## cubic diamond (C), point defect Ga_C, most stable geometry for each charge state
r2SCAN results
relaxation volume (charge +1, Fermi level at the valence band top): 10.9 Å³
relaxation volume (charge +1, Fermi level at the conduction band bottom): 11.7 Å³
slope of the formation energy with tensile biaxial strain in the (001) plane (charge +1, Fermi level at the valence band top): -547 meV/%
slope of the formation energy with tensile strain under uniaxial stress along [110] (charge +1, Fermi level at the valence band top, minimum over orientations): -300 meV/%
slope of the formation energy with tensile strain under uniaxial stress along [110] (charge +1, Fermi level at the valence band top, maximum over orientations): -240 meV/%